crystal  case  theory  remark  log10 of the prefactor of the reaction from the adsorbed state in s⁻¹ (250 °C)  log10 of the rate constant of the reaction from the adsorbed state in s⁻¹ (250 °C)
bare W(110) surface  reaction Mo(MeCp)(CO)2(NO) → Mo(MeCp)(CO)(NO)* + CO* (Mo(MeCp)(CO)2(NO) = dicarbonyl(methylcyclopentadienyl)(nitrosyl)molybdenum) at a full inhibitor layer of butanethiol (bound by BuSH → C4H9S* + ½ H2; 6.1 per nm²), surface cell area 1.48 nm², p = 10 Pa  transition-state theory on r²SCAN+rVV10  not checked against measurements; from a constrained structure, not a true saddle; the inhibitors move aside, over an unknown barrier; the top may be a constrained point on the way into the layer; with estimated vibrations  9.3  -38.8